Relaxed structures from a DFT study of these cases:
- In on Si's site with added H near the interface of Si4O5N2 on Si(001)
- In on Si's site near the interface of Si4O5N2 on Si(001)

They can include metastable forms and reference structures, such as a clean host or a free molecule. Learned potentials proposed many of the starting structures, and made any amorphous part.

A periodic cell (H6InN22O54Si153, charge -1), relaxed in r2SCAN:
236
Lattice="11.5491 0 0 0 11.5491 0 -0.5436 -0.5228 28.8671" pbc="T T T"
O 10.91 7.296 0.158
O 0.393 11.35 0.284
O 3.301 11.321 0.306
Si 10.299 11.418 0.49
Si 2.195 3.561 0.649
Si 9.297 3.843 0.562
O 5.141 6.025 0.577
Si 4.567 7.536 0.639
Si 4.943 11.252 0.616
Si 5.197 3.284 0.821
Si 9.466 7.45 0.999
Si 2.268 7.591 1.002
Si 1.844 11.351 1.106
Si 9.558 1.788 1.799
O 5.552 8.073 1.821
Si 5.467 5.24 2.025
Si 1.789 5.529 2.008
Si 9.548 9.582 1.953
Si 5.481 1.454 2.123
Si 1.835 1.825 2.218
Si 9.373 5.516 2.219
Si 5.529 9.663 2.276
Si 1.814 9.425 2.367
Si 7.577 1.717 3.248
Si 11.352 1.856 3.397
Si 7.381 5.608 3.402
Si 11.401 5.561 3.412
Si 7.609 9.653 3.38
Si 3.644 5.561 3.493
Si 11.335 9.457 3.504
Si 3.692 1.721 3.62
Si 3.684 9.565 3.729
Si 7.482 3.649 4.71
Si 7.49 7.61 4.693
Si 7.575 -0.065 4.808
Si 11.379 3.703 4.837
Si 11.351 7.499 4.8
Si 11.359 11.449 4.774
Si 3.692 3.685 4.9
Si 3.692 7.512 4.864
Si 3.635 11.446 5.043
Si 9.406 3.701 6.118
Si 9.4 7.532 6.12
Si 9.47 -0.103 6.18
Si 1.741 3.682 6.222
Si 5.635 3.671 6.2
Si 1.729 7.533 6.178
Si 5.633 7.555 6.176
Si 1.661 11.435 6.248
Si 5.651 11.426 6.215
Si 9.446 1.813 7.535
Si 5.641 5.622 7.541
Si 9.41 5.614 7.502
Si 1.702 9.472 7.529
Si 5.61 9.48 7.545
Si 9.436 9.479 7.494
Si 1.718 1.784 7.604
Si 5.617 1.771 7.584
Si 1.739 5.624 7.566
Si 3.672 1.754 8.918
Si 7.541 1.776 8.917
Si 11.343 1.796 8.93
Si 3.692 5.634 8.91
Si 7.538 5.619 8.921
Si 11.333 5.618 8.893
Si 3.642 9.495 8.867
Si 7.534 9.489 8.899
Si 11.344 9.483 8.891
Si 7.536 7.563 10.248
Si 11.351 7.562 10.235
Si 3.652 -0.167 10.28
Si 7.528 -0.138 10.285
Si 11.351 -0.14 10.272
Si -0.182 3.7 10.286
Si 3.678 3.68 10.261
Si 7.513 3.687 10.271
Si 3.656 7.594 10.253
Si 1.723 -0.16 11.644
Si 5.587 -0.146 11.627
Si 9.43 3.643 11.613
Si 1.763 3.666 11.64
Si 5.589 3.699 11.637
Si 1.708 7.549 11.612
Si 9.454 7.598 11.619
Si 5.607 7.659 11.582
Si 9.448 -0.166 11.667
Si 9.47 5.61 12.845
Si 5.521 5.714 12.862
Si 9.438 1.748 13.041
Si 5.554 1.76 13.012
Si 1.752 5.601 12.968
Si 1.699 9.461 12.972
Si 5.702 9.534 13.023
Si 1.74 1.75 13.052
Si 9.44 9.485 13.078
Si 7.505 5.764 14.055
Si -0.221 5.431 14.252
Si 3.68 5.71 14.346
Si -0.194 1.692 14.432
Si 7.479 1.714 14.37
Si 3.666 1.865 14.443
Si -0.167 9.403 14.365
Si 7.56 9.618 14.489
In 3.688 9.489 14.566
Si 7.331 3.836 15.293
Si -0.118 7.357 15.53
Si 7.506 7.547 15.595
Si 3.597 3.835 15.74
Si -0.179 -0.263 15.799
Si -0.271 3.591 15.833
Si 3.722 0.073 15.914
Si 7.606 -0.02 16.05
Si 3.716 7.406 16.003
Si 9.069 3.849 16.76
Si 5.63 4.414 16.807
Si 9.479 7.082 16.764
Si 1.66 6.831 16.974
Si 5.777 6.752 16.972
Si 1.708 0.26 17.053
H 1.482 1.738 17.114
Si 1.677 4.352 17.082
Si 5.568 0.007 17.332
N 9.292 5.424 17.414
Si 9.681 -0.044 17.465
O 8.32 2.769 17.825
O 5.358 10.139 18.217
O 1.328 7.818 18.264
O 6.044 3.947 18.369
N 9.763 7.633 18.412
O 10.255 1.107 18.534
N 5.69 1.345 18.503
O 6.295 6.945 18.527
O 9.467 10.238 18.466
O 1.981 3.692 18.57
Si 6.919 2.61 18.653
Si 9.705 6.007 18.944
Si 1.842 -0.043 19.374
Si 9.383 8.936 19.417
O 11.136 5.449 19.469
Si 4.422 9.946 19.549
N 3.558 -0.096 19.645
O 3.405 8.674 19.558
Si 1.798 8.375 19.697
Si 4.55 1.32 19.827
Si 7.144 7.055 19.895
Si 10.865 1.319 20.04
N 1.042 1.489 19.997
N 7.798 8.663 20.02
Si 1.922 3.036 20.052
N 8.494 5.92 20.132
N 1.183 9.994 20.067
O 7.412 2.348 20.169
N 3.486 2.529 20.601
O 1.36 7.107 20.712
O 7.551 -0.298 20.824
Si 0.449 5.706 20.825
O 10.367 9.022 20.764
O 5.406 9.698 20.814
O 10.591 -0.007 20.921
O 10.138 2.501 20.895
O 1.328 4.301 20.993
H 6.16 6.832 20.956
Si 7.009 9.743 21.068
Si -0.111 10.194 21.181
Si 7.047 1.188 21.266
N 5.367 1.159 21.391
Si 9.017 5.639 21.733
N 10.749 5.865 22.037
H 2.895 0.529 22.116
Si 3.873 1.619 22.098
O 8.625 4.154 22.242
Si 9.254 2.669 22.265
O 8.007 1.64 22.489
O 8.105 6.686 22.573
O 7.311 9.268 22.606
O 0.527 10.375 22.678
Si 7.229 7.813 23.315
O 5.641 7.421 23.367
O 10.193 2.452 23.556
O 3.931 2.065 23.67
H 1.276 4.754 23.724
Si 10.959 6.162 23.719
O 10.794 7.748 24.068
Si 1.004 10.893 24.163
H 7.075 4.385 24.331
N 0.862 5.467 24.311
O 3.224 8.09 24.333
O 2.513 -0.069 24.381
O 9.653 5.535 24.474
O 0.058 0.558 24.642
Si 4.705 7.513 24.683
Si 3.574 1.044 24.925
Si 10.489 1.676 24.937
N 7.833 7.751 24.921
N 0.875 9.485 25.126
N 7.108 4.954 25.166
Si 8.383 6.089 25.317
Si 10.902 8.758 25.337
O 4.913 0.276 25.42
O 4.597 6.029 25.371
O 9.787 9.921 25.423
Si 2.195 8.505 25.54
O 9.205 0.93 25.59
N 5.375 8.624 25.814
O 10.996 2.794 25.977
Si 1.349 5.553 25.964
Si 7.056 8.835 26.03
N 7.27 10.558 26.016
O 3.024 1.946 26.151
Si 5.731 5.146 26.163
O 1.813 7.081 26.219
Si 8.898 11.024 26.231
O 2.477 4.472 26.391
Si 5.931 -0.077 26.65
O 2.958 9.388 26.646
O 10.876 7.919 26.715
N 5.095 3.673 26.787
N 8.865 6.16 26.944
Si 3.401 3.29 27.015
N 0.004 5.262 27.006
Si 4.452 9.106 27.165
O 6.491 1.301 27.297
Si -0.395 3.622 27.346
O 6.29 6.037 27.412
Si 10.455 6.515 27.422
O 7.448 8.386 27.549
O 9.224 11.018 27.823
Si 6.078 2.756 27.923
Si 7.621 6.8 27.946
N 5.1 10.541 27.875
O 0.727 2.835 28.189
O 4.369 7.888 28.206
O 9.893 3.603 28.323
O 7.435 3.451 28.462
H 1.205 7.316 28.515
N 3.191 2.992 28.728

A periodic cell (H6InN22O54Si153, net moment 1 μB), relaxed in r2SCAN:
236
Lattice="11.5491 0 0 0 11.5491 0 -0.5436 -0.5228 28.8671" pbc="T T T"
O 10.905 7.293 0.163
O 0.388 11.348 0.29
O 3.297 11.323 0.313
Si 10.293 11.418 0.487
Si 2.19 3.558 0.649
Si 9.29 3.844 0.561
O 5.137 6.022 0.58
Si 4.563 7.534 0.641
Si 4.939 11.251 0.614
Si 5.191 3.281 0.82
Si 9.459 7.448 0.998
Si 2.263 7.589 1
Si 1.839 11.35 1.107
Si 9.551 1.787 1.799
O 5.541 8.068 1.831
Si 9.541 9.581 1.95
Si 5.462 5.237 2.026
Si 1.782 5.528 2.009
Si 5.476 1.453 2.125
Si 1.829 1.824 2.222
Si 9.367 5.516 2.22
Si 5.523 9.66 2.276
Si 1.808 9.421 2.366
Si 7.572 1.716 3.247
Si 11.344 1.855 3.396
Si 7.376 5.607 3.401
Si 11.394 5.56 3.412
Si 7.605 9.652 3.377
Si 3.637 5.559 3.492
Si 11.328 9.456 3.499
Si 3.687 1.72 3.619
Si 3.677 9.564 3.728
Si 7.477 3.647 4.708
Si 7.484 7.609 4.689
Si 7.569 -0.067 4.805
Si 11.37 3.702 4.837
Si 11.344 7.499 4.796
Si 11.352 11.447 4.771
Si 3.685 3.683 4.899
Si 3.685 7.51 4.861
Si 3.629 11.444 5.042
Si 9.397 3.7 6.119
Si 9.393 7.531 6.115
Si 9.462 -0.104 6.176
Si 1.733 3.68 6.219
Si 5.629 3.67 6.196
Si 1.722 7.531 6.173
Si 5.628 7.554 6.17
Si 1.653 11.435 6.244
Si 5.646 11.426 6.21
Si 9.437 1.808 7.534
Si 5.635 5.621 7.534
Si 9.405 5.616 7.5
Si 1.695 9.471 7.522
Si 5.604 9.479 7.537
Si 9.43 9.477 7.487
Si 1.709 1.783 7.599
Si 5.61 1.769 7.578
Si 1.732 5.623 7.56
Si 3.665 1.759 8.908
Si 7.528 1.776 8.916
Si 11.334 1.798 8.925
Si 3.686 5.628 8.899
Si 7.531 5.617 8.915
Si 11.329 5.617 8.89
Si 3.636 9.494 8.857
Si 7.526 9.489 8.894
Si 11.337 9.483 8.886
Si 3.649 7.589 10.234
Si 7.538 7.562 10.239
Si 11.345 7.564 10.229
Si 3.642 -0.165 10.263
Si 7.522 -0.144 10.28
Si 11.338 -0.139 10.262
Si -0.187 3.701 10.283
Si 3.673 3.679 10.256
Si 7.509 3.686 10.267
Si 1.714 -0.143 11.634
Si 5.565 -0.134 11.626
Si 9.426 3.644 11.609
Si 1.759 3.668 11.634
Si 5.586 3.696 11.629
Si 1.709 7.539 11.606
Si 5.595 7.638 11.57
Si 9.45 7.594 11.62
Si 9.438 -0.157 11.668
Si 9.47 5.607 12.847
Si 5.522 5.702 12.862
Si 1.691 9.469 12.934
Si 5.552 1.766 13.016
Si 9.434 1.755 13.043
Si 1.75 5.598 12.969
Si 5.715 9.523 12.981
Si 1.735 1.759 13.052
Si 9.432 9.487 13.063
Si 7.505 5.761 14.055
Si -0.221 5.429 14.254
Si 3.681 5.7 14.341
Si -0.196 1.7 14.433
Si 7.477 1.716 14.373
Si 3.661 1.872 14.441
Si -0.164 9.407 14.388
Si 7.541 9.616 14.521
In 3.668 9.494 14.602
Si 7.332 3.836 15.298
Si -0.115 7.354 15.532
Si 7.51 7.536 15.599
Si 3.599 3.835 15.747
Si -0.178 -0.25 15.803
Si -0.271 3.596 15.84
Si 3.723 0.088 15.919
Si 3.733 7.389 16
Si 7.604 -0.011 16.058
Si 9.069 3.849 16.767
Si 5.633 4.409 16.814
Si 9.484 7.081 16.776
Si 5.786 6.744 16.985
Si 1.661 6.836 16.98
Si 1.706 0.262 17.065
H 1.488 1.742 17.107
Si 1.682 4.35 17.09
Si 5.568 0.008 17.347
N 9.293 5.425 17.418
Si 9.684 -0.042 17.478
O 8.318 2.765 17.823
O 5.355 10.136 18.214
O 1.335 7.828 18.26
O 6.048 3.946 18.373
N 9.765 7.633 18.416
O 10.257 1.109 18.537
N 5.688 1.346 18.506
O 6.298 6.946 18.533
O 9.466 10.234 18.464
O 1.984 3.691 18.573
Si 6.921 2.607 18.661
Si 9.705 6.006 18.953
Si 1.844 -0.042 19.389
Si 9.383 8.935 19.425
O 11.14 5.45 19.469
N 3.56 -0.096 19.644
O 3.406 8.674 19.556
Si 4.423 9.945 19.555
Si 1.8 8.377 19.703
Si 4.55 1.322 19.837
Si 7.145 7.054 19.908
Si 10.866 1.321 20.049
N 1.043 1.49 19.998
N 7.798 8.663 20.024
Si 1.925 3.037 20.06
N 8.493 5.918 20.136
N 1.184 9.995 20.07
O 7.416 2.344 20.171
N 3.487 2.529 20.605
O 1.359 7.107 20.707
O 7.552 -0.299 20.824
Si 0.448 5.706 20.831
O 10.37 9.021 20.766
O 5.408 9.699 20.815
O 10.59 -0.009 20.919
O 10.139 2.502 20.897
O 1.328 4.301 20.993
H 6.154 6.832 20.96
Si 7.011 9.744 21.076
Si -0.11 10.195 21.189
Si 7.05 1.185 21.274
N 5.37 1.16 21.395
Si 9.016 5.639 21.741
N 10.748 5.866 22.039
H 2.9 0.527 22.118
Si 3.876 1.619 22.107
O 8.622 4.152 22.242
Si 9.255 2.67 22.272
O 8.011 1.638 22.494
O 8.1 6.69 22.569
O 7.311 9.269 22.611
O 0.528 10.376 22.682
Si 7.226 7.814 23.321
O 5.638 7.423 23.368
O 10.198 2.455 23.558
O 3.931 2.065 23.677
H 1.244 4.718 23.744
Si 10.957 6.16 23.725
O 10.796 7.746 24.074
Si 1.003 10.893 24.17
H 7.07 4.382 24.334
N 0.86 5.462 24.313
O 3.221 8.092 24.335
O 2.513 -0.07 24.382
O 9.646 5.533 24.469
O 0.057 0.559 24.644
Si 4.701 7.513 24.685
Si 3.572 1.042 24.931
Si 10.488 1.676 24.94
N 7.831 7.749 24.924
N 0.873 9.486 25.131
N 7.104 4.952 25.168
Si 8.379 6.086 25.319
Si 10.9 8.758 25.343
O 4.911 0.276 25.424
O 4.592 6.029 25.373
O 9.784 9.921 25.424
Si 2.192 8.504 25.543
O 9.201 0.931 25.588
N 5.373 8.622 25.817
O 10.993 2.794 25.979
Si 1.345 5.552 25.967
Si 7.054 8.834 26.033
N 7.268 10.556 26.018
O 3.019 1.944 26.156
Si 5.726 5.146 26.163
O 1.805 7.08 26.218
Si 8.895 11.024 26.229
O 2.471 4.471 26.396
Si 5.93 -0.078 26.652
O 10.871 7.921 26.723
O 2.955 9.384 26.653
N 5.09 3.673 26.79
N 8.862 6.156 26.946
Si 3.396 3.288 27.016
N 0 5.262 27.011
Si 4.45 9.104 27.167
O 6.49 1.3 27.302
Si -0.4 3.623 27.348
O 6.284 6.036 27.414
Si 10.451 6.515 27.425
O 7.445 8.385 27.553
O 9.221 11.022 27.823
Si 6.074 2.755 27.921
Si 7.616 6.798 27.945
N 5.097 10.54 27.878
O 0.718 2.832 28.196
O 4.372 7.891 28.215
O 9.887 3.602 28.325
O 7.426 3.453 28.469
H 1.197 7.316 28.514
N 3.185 2.99 28.732

A periodic cell (H6InN22O54Si153, charge +1), relaxed in r2SCAN:
236
Lattice="11.5491 0 0 0 11.5491 0 -0.5436 -0.5228 28.8671" pbc="T T T"
O 10.904 7.29 0.165
O 0.386 11.346 0.302
O 3.297 11.324 0.327
Si 10.291 11.419 0.485
Si 2.188 3.556 0.647
Si 9.287 3.844 0.558
O 5.134 6.019 0.585
Si 4.563 7.533 0.641
Si 4.941 11.252 0.612
Si 5.189 3.278 0.815
Si 9.456 7.446 0.994
Si 2.261 7.586 0.998
Si 1.837 11.349 1.112
Si 9.548 1.788 1.802
O 5.538 8.066 1.836
Si 5.46 5.233 2.026
Si 1.781 5.526 2.014
Si 9.536 9.578 1.95
Si 5.478 1.454 2.129
Si 1.825 1.826 2.23
Si 9.365 5.515 2.221
Si 5.522 9.657 2.281
Si 1.806 9.414 2.37
Si 7.572 1.715 3.249
Si 11.34 1.855 3.397
Si 7.375 5.603 3.401
Si 11.391 5.557 3.411
Si 7.603 9.651 3.378
Si 3.634 5.553 3.493
Si 11.324 9.457 3.497
Si 3.687 1.718 3.619
Si 3.673 9.562 3.729
Si 7.475 3.646 4.711
Si 7.482 7.607 4.688
Si 7.567 -0.07 4.806
Si 11.366 3.701 4.842
Si 11.344 7.498 4.795
Si 11.35 11.445 4.773
Si 3.682 3.68 4.902
Si 3.684 7.505 4.861
Si 3.628 11.44 5.045
Si 9.394 3.698 6.12
Si 9.391 7.531 6.112
Si 9.459 -0.105 6.176
Si 1.73 3.678 6.219
Si 5.628 3.668 6.196
Si 1.72 7.53 6.17
Si 5.627 7.552 6.168
Si 1.65 11.434 6.243
Si 5.645 11.425 6.21
Si 9.433 1.805 7.534
Si 5.632 5.619 7.53
Si 9.407 5.617 7.497
Si 1.697 9.469 7.519
Si 5.603 9.476 7.532
Si 9.43 9.476 7.482
Si 1.708 1.781 7.598
Si 5.607 1.767 7.577
Si 1.732 5.622 7.558
Si 3.662 1.759 8.907
Si 7.522 1.774 8.915
Si 11.33 1.8 8.921
Si 3.685 5.626 8.896
Si 7.531 5.615 8.908
Si 11.329 5.619 8.888
Si 3.637 9.493 8.855
Si 7.526 9.487 8.889
Si 11.336 9.485 8.881
Si 3.651 7.587 10.227
Si 7.543 7.558 10.228
Si 11.35 7.567 10.224
Si 3.641 -0.167 10.257
Si 7.519 -0.15 10.276
Si 11.336 -0.138 10.252
Si -0.185 3.703 10.277
Si 3.672 3.678 10.252
Si 7.509 3.685 10.262
Si 1.708 -0.134 11.629
Si 5.558 -0.14 11.629
Si 9.426 3.646 11.603
Si 1.758 3.673 11.63
Si 5.586 3.691 11.624
Si 1.714 7.544 11.606
Si 5.6 7.628 11.561
Si 9.452 7.594 11.616
Si 9.436 -0.154 11.664
Si 9.475 5.607 12.841
Si 5.524 5.695 12.856
Si 1.692 9.479 12.924
Si 1.734 1.765 13.047
Si 5.553 1.762 13.014
Si 9.435 1.758 13.037
Si 1.754 5.602 12.965
Si 5.719 9.506 12.968
Si 9.434 9.49 13.051
Si 7.508 5.76 14.051
Si -0.219 5.433 14.253
Si 3.685 5.702 14.338
Si -0.197 1.706 14.433
Si 7.479 1.715 14.372
Si 3.657 1.872 14.439
Si -0.163 9.413 14.396
Si 7.538 9.616 14.527
In 3.67 9.5 14.602
Si 7.338 3.836 15.294
Si -0.111 7.357 15.53
Si 7.517 7.534 15.594
Si 3.604 3.836 15.747
Si -0.179 -0.241 15.802
Si -0.267 3.601 15.839
Si 3.713 0.09 15.923
Si 3.749 7.388 15.999
Si 7.603 -0.01 16.057
Si 9.071 3.85 16.77
Si 5.641 4.407 16.813
Si 9.488 7.08 16.782
Si 5.796 6.743 16.989
Si 1.664 6.848 16.982
Si 1.699 0.272 17.075
H 1.477 1.751 17.101
Si 1.69 4.351 17.093
Si 5.565 0.006 17.352
N 9.296 5.426 17.417
Si 9.686 -0.038 17.487
O 8.32 2.761 17.816
O 5.354 10.134 18.211
O 1.338 7.84 18.256
O 6.054 3.946 18.368
N 9.767 7.634 18.416
O 10.26 1.112 18.54
N 5.686 1.348 18.5
O 6.307 6.946 18.532
O 9.467 10.232 18.459
O 1.99 3.692 18.572
Si 6.924 2.604 18.661
Si 9.706 6.006 18.958
Si 1.846 -0.038 19.399
Si 9.384 8.936 19.428
O 11.143 5.451 19.466
N 3.563 -0.094 19.639
O 3.408 8.675 19.552
Si 4.425 9.945 19.556
Si 1.802 8.381 19.705
Si 4.552 1.324 19.839
Si 7.148 7.055 19.914
N 1.046 1.494 19.999
N 7.799 8.664 20.024
Si 10.868 1.325 20.056
Si 1.928 3.04 20.064
N 8.495 5.918 20.137
N 1.186 9.998 20.072
O 7.421 2.339 20.167
N 3.491 2.53 20.605
O 1.359 7.109 20.702
O 7.555 -0.299 20.822
Si 0.448 5.708 20.832
O 10.373 9.023 20.764
O 5.41 9.7 20.814
O 10.592 -0.007 20.921
O 10.14 2.507 20.9
O 1.33 4.304 20.991
H 6.15 6.831 20.959
Si 7.013 9.745 21.079
Si -0.109 10.195 21.193
Si 7.054 1.185 21.275
N 5.373 1.162 21.393
Si 9.016 5.64 21.745
N 10.749 5.867 22.039
H 2.905 0.528 22.116
Si 3.88 1.621 22.11
O 8.62 4.154 22.243
Si 9.256 2.673 22.276
O 8.014 1.639 22.494
O 8.1 6.694 22.567
O 7.312 9.27 22.613
O 0.53 10.372 22.683
Si 7.225 7.815 23.323
O 5.637 7.425 23.369
O 10.198 2.46 23.562
O 3.935 2.063 23.679
H 1.249 4.723 23.745
Si 10.958 6.161 23.726
O 10.796 7.746 24.076
Si 1.003 10.892 24.172
H 7.067 4.38 24.335
N 0.859 5.462 24.316
O 3.219 8.093 24.339
O 2.512 -0.071 24.382
O 9.645 5.533 24.468
O 0.054 0.557 24.641
Si 4.7 7.513 24.685
Si 3.571 1.04 24.931
Si 10.488 1.676 24.94
N 7.83 7.748 24.926
N 0.871 9.487 25.136
N 7.102 4.951 25.169
Si 8.378 6.084 25.318
Si 10.899 8.758 25.345
O 4.909 0.274 25.429
O 4.589 6.029 25.374
O 9.783 9.921 25.426
Si 2.19 8.504 25.546
O 9.201 0.933 25.591
N 5.373 8.621 25.82
O 10.998 2.79 25.982
Si 1.344 5.553 25.968
Si 7.054 8.833 26.035
N 7.268 10.556 26.022
O 3.017 1.941 26.157
Si 5.723 5.146 26.162
O 1.804 7.08 26.225
Si 8.895 11.026 26.227
O 2.469 4.471 26.403
Si 5.931 -0.078 26.652
O 10.867 7.921 26.726
O 2.952 9.383 26.66
N 5.087 3.672 26.791
N 8.859 6.153 26.947
Si 3.394 3.287 27.012
N -0.001 5.261 27.014
Si 4.449 9.104 27.166
O 6.492 1.298 27.306
Si -0.403 3.622 27.347
O 6.28 6.032 27.418
Si 10.448 6.514 27.424
O 7.443 8.384 27.556
O 9.222 11.024 27.824
Si 6.073 2.754 27.916
Si 7.612 6.796 27.942
N 5.096 10.54 27.881
O 0.711 2.831 28.202
O 4.373 7.895 28.222
O 9.884 3.598 28.325
O 7.419 3.455 28.476
H 1.191 7.316 28.515
N 3.182 2.986 28.733

A periodic cell (H6InN22O54Si153, charge -1), relaxed in HSE06:
236
Lattice="11.5491 0 0 0 11.5491 0 -0.5436 -0.5228 28.8671" pbc="T T T"
O 10.913 7.282 0.157
O 3.296 11.315 0.328
O 0.388 11.35 0.314
Si 10.296 11.416 0.515
Si 9.299 3.83 0.569
O 5.141 6.03 0.601
Si 4.936 11.247 0.626
Si 2.195 3.566 0.662
Si 4.567 7.539 0.667
Si 5.181 3.29 0.83
Si 9.473 7.445 0.998
Si 2.269 7.587 1.032
Si 1.841 11.35 1.126
Si 9.563 1.786 1.821
O 5.551 8.075 1.846
Si 5.463 5.241 2.042
Si 1.796 5.525 2.035
Si 9.553 9.575 1.967
Si 5.476 1.456 2.128
Si 1.841 1.827 2.232
Si 9.378 5.512 2.221
Si 5.528 9.664 2.293
Si 1.813 9.425 2.387
Si 7.576 1.716 3.255
Si 11.358 1.857 3.411
Si 7.386 5.603 3.41
Si 11.402 5.559 3.425
Si 7.613 9.651 3.389
Si 3.647 5.562 3.514
Si 11.336 9.454 3.521
Si 3.696 1.72 3.633
Si 3.685 9.566 3.745
Si 7.485 3.645 4.718
Si 7.493 7.607 4.7
Si 7.578 -0.066 4.815
Si 11.382 3.702 4.849
Si 11.353 7.495 4.812
Si 11.362 11.449 4.784
Si 3.698 3.683 4.913
Si 3.695 7.513 4.878
Si 3.638 11.448 5.057
Si 9.407 3.7 6.125
Si 9.401 7.531 6.128
Si 9.473 -0.103 6.186
Si 1.745 3.682 6.231
Si 5.641 3.67 6.21
Si 1.731 7.532 6.187
Si 5.639 7.554 6.184
Si 5.656 11.426 6.222
Si 1.663 11.435 6.257
Si 9.449 1.812 7.541
Si 5.645 5.622 7.547
Si 9.412 5.613 7.508
Si 1.705 9.472 7.535
Si 9.439 9.479 7.497
Si 1.72 1.784 7.611
Si 5.623 1.769 7.591
Si 1.743 5.624 7.574
Si 5.615 9.48 7.551
Si 3.676 1.753 8.921
Si 7.545 1.775 8.922
Si 11.346 1.796 8.934
Si 3.696 5.635 8.914
Si 7.542 5.619 8.925
Si 11.336 5.618 8.896
Si 3.646 9.495 8.87
Si 7.539 9.49 8.903
Si 11.347 9.484 8.894
Si 7.541 7.563 10.25
Si 11.353 7.563 10.236
Si 3.656 -0.168 10.283
Si 7.533 -0.138 10.288
Si 11.354 -0.14 10.274
Si -0.178 3.7 10.288
Si 3.682 3.68 10.261
Si 7.517 3.687 10.272
Si 3.66 7.595 10.255
Si 1.725 -0.159 11.644
Si 5.592 -0.146 11.627
Si 9.434 3.644 11.612
Si 1.767 3.667 11.639
Si 5.594 3.697 11.635
Si 1.71 7.55 11.611
Si 9.458 7.601 11.619
Si 5.611 7.66 11.58
Si 9.452 -0.165 11.669
Si 9.476 5.612 12.841
Si 5.524 5.713 12.853
Si 1.745 1.752 13.049
Si 5.559 1.76 13.009
Si 9.443 1.751 13.039
Si 1.756 5.603 12.964
Si 1.7 9.462 12.971
Si 5.707 9.534 13.023
Si 9.443 9.486 13.079
Si 7.508 5.766 14.043
Si -0.216 5.434 14.248
Si 3.687 5.707 14.337
Si -0.189 1.697 14.428
Si 7.483 1.714 14.366
Si 3.67 1.865 14.438
Si -0.164 9.405 14.365
Si 7.563 9.62 14.488
In 3.691 9.486 14.561
Si 7.337 3.84 15.283
Si -0.113 7.357 15.529
Si 7.511 7.541 15.583
Si 3.602 3.836 15.73
Si -0.177 -0.255 15.793
Si -0.268 3.598 15.825
Si 3.72 0.072 15.905
Si 7.605 -0.017 16.046
Si 3.728 7.397 15.991
Si 9.07 3.853 16.753
Si 5.635 4.415 16.792
Si 9.48 7.075 16.757
Si 1.707 0.277 17.042
Si 5.787 6.749 16.965
Si 1.672 6.825 16.962
H 1.485 1.756 17.089
Si 1.683 4.351 17.071
Si 5.561 0.014 17.328
N 9.298 5.423 17.415
Si 9.681 -0.039 17.459
O 8.312 2.766 17.805
O 5.352 10.15 18.211
O 1.356 7.808 18.257
O 6.042 3.942 18.35
N 9.75 7.636 18.4
O 9.466 10.237 18.448
O 10.251 1.103 18.536
N 5.682 1.351 18.493
O 6.311 6.948 18.516
Si 6.915 2.608 18.637
O 1.979 3.695 18.561
Si 9.702 6.017 18.943
Si 1.842 -0.034 19.363
Si 9.384 8.943 19.405
O 11.132 5.467 19.474
Si 4.423 9.959 19.545
N 3.556 -0.086 19.636
O 3.413 8.684 19.559
Si 1.809 8.377 19.687
Si 4.546 1.33 19.818
Si 7.152 7.067 19.888
Si 10.868 1.315 20.038
N 1.042 1.496 19.985
Si 1.919 3.043 20.043
N 7.802 8.676 20.017
O 7.413 2.342 20.149
N 8.498 5.935 20.135
N 1.192 9.997 20.05
N 3.48 2.531 20.595
O 1.365 7.116 20.705
O 10.379 9.027 20.741
O 7.548 -0.294 20.842
Si 0.45 5.72 20.822
O 5.408 9.712 20.806
O 10.609 -0.012 20.916
O 10.141 2.482 20.908
H 6.161 6.85 20.946
O 1.326 4.311 20.979
Si 7.007 9.747 21.069
Si -0.097 10.19 21.169
Si 7.041 1.196 21.256
N 5.363 1.173 21.375
Si 9.022 5.649 21.734
N 10.752 5.883 22.038
H 2.899 0.524 22.107
Si 3.871 1.619 22.088
O 8.645 4.158 22.23
Si 9.251 2.667 22.269
O 7.989 1.66 22.482
O 8.094 6.681 22.575
O 7.298 9.258 22.602
O 0.54 10.361 22.667
Si 7.217 7.808 23.314
O 5.631 7.418 23.373
O 10.168 2.438 23.574
O 3.937 2.054 23.662
H 1.281 4.773 23.715
Si 10.954 6.167 23.723
O 10.789 7.748 24.086
Si 1.004 10.883 24.154
H 7.077 4.379 24.344
N 0.851 5.462 24.314
O 3.225 8.077 24.345
O 2.503 -0.059 24.375
O 9.643 5.541 24.465
O 0.042 0.538 24.623
Si 4.706 7.506 24.695
Si 3.575 1.042 24.92
Si 10.484 1.657 24.945
N 7.818 7.75 24.921
N 0.879 9.479 25.124
N 7.111 4.952 25.174
Si 8.379 6.095 25.314
O 4.902 0.262 25.424
O 4.608 6.025 25.383
Si 10.906 8.753 25.355
Si 2.193 8.491 25.546
O 9.784 9.905 25.464
O 9.21 0.912 25.613
N 5.369 8.618 25.828
O 11.008 2.763 25.988
Si 1.342 5.542 25.964
Si 7.049 8.832 26.037
N 7.265 10.553 26.035
O 3.038 1.952 26.144
Si 5.739 5.144 26.174
O 1.808 7.067 26.22
Si 8.894 11.012 26.261
O 2.472 4.465 26.389
Si 5.916 -0.086 26.657
O 10.897 7.908 26.727
O 2.952 9.366 26.658
N 5.096 3.676 26.801
N 8.871 6.169 26.937
Si 3.402 3.291 27.017
N -0.004 5.246 27.003
Si 4.445 9.096 27.18
O 6.462 1.295 27.305
Si -0.403 3.608 27.349
O 6.303 6.027 27.425
Si 10.46 6.507 27.423
O 7.445 8.38 27.551
Si 6.065 2.748 27.936
Si 7.631 6.799 27.945
N 5.087 10.534 27.884
O 9.214 11.013 27.853
O 0.709 2.843 28.221
O 4.367 7.892 28.235
O 9.87 3.585 28.305
O 7.422 3.42 28.496
H 1.21 7.293 28.541
N 3.182 2.998 28.729
